When delafossite AgInO<sub>2</sub> (space group #166) is calculated with SCAN, the hole mass (harmonic mean over directions) is 1.267 m_e.